DFT results

TPSSh gives In2GaAl2As5 (space group I-4m2) (on the lattice of In2GaAl2P5) a calculated minimum direct band gap of 1.731 eV. In experiments on unstrained Ga2S3 (Cc), the band gap is 3.2 eV. M11 gives monoclinic gallium(III) sulfide (space group Cc) (-1.5% uniaxial strain along [010], other dimensions held) a calculated minimum direct band gap of 7.853 eV.